1. Na7EuBe8GeO4(AsO4)7 (space group C2): r²SCAN shear modulus 40 GPa, Young's modulus 99 GPa
2. Li2GdScNb20O32 (space group P1): r²SCAN shear modulus 57 GPa, Young's modulus 149 GPa
3. Ca3C16I2 (space group R-3m): r2SCAN+rVV10 shear modulus 64 GPa, Young's modulus 150 GPa
4. RbTlCa6Nb16O32 (space group P1): PBEsol shear modulus 60 GPa, Young's modulus 157 GPa
5. RbIrGe (space group P4/nmm): r²SCAN shear modulus 8 GPa, Young's modulus 20 GPa
6. ZnGa5ZrN7 (space group P2_1): r²SCAN shear modulus 87 GPa, Young's modulus 224 GPa
7. Rb2FeO4 (space group Pnma): r2SCAN+U shear modulus 15 GPa, Young's modulus 38 GPa
8. Hf2B2O7 (space group P-1): r²SCAN shear modulus 104 GPa, Young's modulus 274 GPa